Simulation summary

Task: estimate the DFT (r2SCAN) result for a Ga atom (bonded to 4 O at 1.82 to 1.89 Å) in amorphous In-Ga-Zn oxide (In:Ga:Zn = 10:1:1) (defect-free, quenched sample 5) (remark: such values missed their lab check; a learned potential made the glass).
Answer: ⁷¹Ga C_Q -18.3 MHz and electric-field-gradient (EFG) asymmetry η 0.55

Task: estimate the r2SCAN+rVV10 result for OH adsorbed on fluorinated monoclinic ZrO2(001), with 7.5 bridging F per nm² (coverage 0.93 per nm², intact) (remark: not checked against measurements).
Answer: adsorption energy, defined as E(adsorbate/surface) − E(surface) − E(free adsorbate) -1.26 eV

Task: estimate the r2SCAN+rVV10 result for a single Hf atom adsorbed at a close-packed step of Pt(100) (remark: this method missed its lab check on barriers; the adatom is metastable, as it's lower once it enters or rearranges the surface; the program warned about an electronic state).
Answer: Ed on the upper terrace (hop mechanism) 1.646 eV, edge-diffusion activation barrier at the lower step edge (hop mechanism) 0.884 eV, step-descent barrier by hopping, from the upper step edge 1.991 eV, saddle-point energy for hopping down the step relative to the terrace-diffusion saddle point 0.711 eV, Ea for step descent by exchange (initial state at the upper step edge) 0.476 eV and step-edge (Ehrlich–Schwoebel) barrier for interlayer exchange, descent saddle minus terrace saddle -0.804 eV

Q: What does TASK give for the oxygen vacancy with an added sulfur atom near the interface of Al2O3 deposited on GaN(0001) (0.8 Å inside the a-Al2O3 layer, measured from interface 1 with the Ga-face (0001) of GaN) (remark: one site in one model; shallow levels aren't counted)?
A: The q (E_VBM ≤ EF ≤ E_CBM, GaN) is 0.00 e.

Task: estimate the HSE06-D3(BJ)//r2SCAN+rVV10 result for the ligand transfer F* + BF2Cl → Cl* + BF3, which hands Cl to a top Si atom (originally bonded to 3 O and 1 F) on α-cristobalite SiO2(101), θ(F) = 4.9 nm⁻² (1.63 nm² supercell) (remark: not checked against measurements).
Answer: E_ads of the reactant prior to reaction (more negative = stronger binding) -0.27 eV, ΔEr from isolated reactants to desorbed products -0.19 eV, reaction energy to the adsorbed products, referenced to the separated reactants, excluding desorption -0.40 eV and product desorption energy 0.22 eV

Q: What does PBEsol on HSE06 geometries give for the Ga–Mo complex (Ga_In–Mo_In) in bixbyite indium oxide (Ia-3, No. 206) (charge +1, spin 1, on the In site with 6 O at a mean 2.18 Å and the In site with 6 O at a mean 2.19 Å, about C1 symmetry, nucleus: In with 6 O at 2.12 to 2.25 Å, 3.32 Å from the atom with the most spin) (remark: not a gapped ground state in this method)?
A: The CQ(¹¹⁵In) is 130 MHz and the integrated spin magnetization in the atom's Voronoi volume is 0.015 electrons.

Task: estimate the hybrid DFT (HSE06) result for the Mg–Sc complex (Mg_Hf–Sc_Hf) in baddeleyite-type hafnium oxide (charge 0, spin 1/2, about C1 symmetry, nucleus: O with 3 Hf at 2.05 to 2.12 Å, 3.26 Å from the atom with the most spin).
Answer: a_iso(¹⁷O) -10.1 MHz, anisotropic ¹⁷O hyperfine coupling constant b (A∥ = a + 2b) -9.15 MHz, electric quadrupole interaction constant eQV_zz/h of O-17 -0.98 MHz, EFG asymmetry (Vxx − Vyy)/Vzz 0.52, integrated spin magnetization in the atom's Voronoi volume 0.051 electrons and s-projected spin magnetization within the atom's PAW sphere 0.002 electrons

Task: estimate the r2SCAN+rVV10 result for the etch step (*N)2(*NH)Si(OH) + HF(g) + H2O(g) → (*N)2(*NH)SiF + H2O(g) + H2O(g) (HF replacing OH, with H2O as the proton's relay) on (0001) surface of β-Si3N4 terminated by OH (6.0 nm⁻²) and NH (6.0 nm⁻²) (cell area 1.50 nm²) (remark: not checked against measurements; the surface is metastable, as it has a lower form).
Answer: coadsorption energy E_coads of both reactant molecules (negative = bound) -1.31 eV and relative energy of the separated products (separated reactants = 0) -0.32 eV

Q: What does LAK with a full core hole on r2SCAN geometries give for an O atom (neighbours In at 2.06 Å (which has 5 O), In at 2.17 Å (6 O), In at 2.25 Å (6 O), In at 2.30 Å (5 O)) in amorphous In-Zn oxide (In:Zn = 2:1) (defect-free, quenched sample 7, 1 eV broadening, energy scale calibrated to ZnO's measured peak) (remark: not checked against measurements; a learned potential made the glass)?
A: The σ_peak (O K-edge absorption, 1st of 4 peaks) is 1.25 Mb, the peak absorption cross section at the oxygen K edge (2nd peak out of 4) is 0.61 Mb, the peak absorption cross section σ_peak at the oxygen K edge (3rd peak out of 4) is 0.54 Mb and the peak absorption cross section σ_peak at the oxygen K edge (4th peak out of 4) is 0.42 Mb.

Q: What does r2SCAN+rVV10 on rescaled r2SCAN geometries give for the bound S–vacancy pair, with the vacancy on the Al site, in rhodium aluminide (Pm-3m, No. 221) (S with 8 Rh and 5 Al neighbors, including Al vacancy formation, chemical potentials from gaseous S2 for S and the pure element for Al) (remark: not checked against measurements)?
A: The energy of solution ΔE_sol (ZPE not included) is 3.54 eV and the zero-point-corrected dissolution energy (zero-point term from r²SCAN) is 3.56 eV.

Q: What does G0W0@ωB97X-D3(BJ)//ωB97X-D3(BJ) give for gaseous Mo(C2H4)(CO)3 (name: tricarbonyl(ethylene)molybdenum) (remark: not checked against measurements)?
A: The binding energy of occupied level 7, counted from the highest, with levels of like energy grouped is 14.0 eV, the binding energy of occupied level 8, counted from the highest, with levels of like energy grouped is 14.5 eV, the binding energy of occupied level 9, counted from the highest, with levels of like energy grouped is 14.8 eV, the binding energy of occupied level 10, counted from the highest, with levels of like energy grouped is 15.0 eV, the binding energy of occupied level 11, counted from the highest, with levels of like energy grouped is 15.3 eV and the binding energy of occupied level 12, counted from the highest, with levels of like energy grouped is 15.4 eV.

Q: What does r2SCAN+rVV10//rev-vdW-DF2 give for SiH3CH3* on TaSi2(10-12) (Si-terminated) with 7.9 Br per nm² pre-adsorbed (supercell area of 1.53 nm²) (remark: the layer has a lower arrangement that the search missed; may include a further rebuilding of the surface; a rough estimate, and no saddle; the path's top lies elsewhere)?
A: The penetration barrier through the adlayer, relative to the gas-phase molecule is 0.97 eV.